Calculated properties

Mn at the Σ3 (111)[1-10] symmetric tilt grain boundary (coherent twin) in fcc Rh, 1.33 solute atoms per nm²
functional: RPBE
remark: the same calculation in r2SCAN missed its lab check
segregation energy from its most stable site in bulk Rh (negative if bound) (most stable site): -0.06 eV